DFT results

Task: estimate the DFT-r2SCAN result for an O atom (bonded to 3 In at 2.07 to 2.13 Å) in amorphous InGaZnO4 (cooled at 270 K/ps) (defect-free, quenched sample 1) (remark: such values missed their lab check; a learned potential made the glass).
Answer: NQCC C_Q for ¹⁷O 4.74 MHz and EFG asymmetry parameter η 0.21